DFT results

compound, space group, system, method, result
Ca₃Ir₂B, C2/c, -, r2SCAN meta-GGA, volume 22 Å³ per atom
cesium octahydridotriborate (CsB₃H₈), Cmcm, "neutral native H interstitial, 72-atom cell", DFT-LDA, calculated widest gap near the Fermi level 3.053 eV; calculated gap between filled and empty levels 0.545 eV